DFT results

trigonal In₂AlNAs₂(11-20) surface [No. 156], film thickness 3.9 Å
functional: HSEsol
electron affinity: 3.55 eV

monoclinic HgSbTeI(010) surface [No. 8], film thickness 6.4 Å
functional: HSE06
electron affinity: 3.88 eV

tetragonal Na₂CdSiSe₄(100) surface [No. 121], film thickness 11.2 Å
functional: r2SCAN
electron affinity: 3.54 eV

trigonal BaSrZn₂Sn₂(11-20) surface [No. 164], film thickness 9.2 Å
functional: r²SCAN+SOC
remark: doubtful: the cells may differ in a second way, such as a distortion that only some of them made, so their differences needn't come from the stated change
electron affinity: 3.12 eV